Calculated properties

orthorhombic Cs2Zn3Cd5P2As4 (Fmm2)
functional: HSE
computed smallest direct gap: 0.877 eV